First-principles data

HSE gives WMoNb2V4Te16 [Amm2] a calculated band gap of 0.00 eV.
WC gives half-Heusler CdNaAs a calculated band gap of 0.00 eV.
LDA predicts that the (100) surface of MgGaNO [Pca21] (5.6 Å film) has a calculated band gap of 1.70 eV.
sX-LDA gives a free-standing 2D crystal of Al2Si2P3Br3 [P31m] (3-layer-thick film) a calculated band gap of 2.57 eV.